At the LAK level, Al replacing Ta in the TiN(001) / a-Ta₂O₅ / TiN(001) stack with 5.2 O atoms per nm² in excess (interface 1, 2.8 Å from the electrode's outermost plane, site bonded to 1 N and 6 O, 8.6×10¹³ /cm²) (remark: one site in one model) shows a number of Bader electrons that the electrode gains from the defect of -0.70 and a Bader charge of the Al atom of 2.60 e. According to LAK, interstitial O in a stack of amorphous Al2O3 between TiN(001) electrodes with 5.2 more O per nm² (3.6 Å from the electrode's outer plane at interface 1, in the amorphous Al2O3, 8.6×10¹³ per cm²) (remark: one site in one model; includes another atom's leaving its site) has a number of Bader electrons that the electrode gains from the defect of -0.83 and a Bader charge of the O atom of -1.71 e.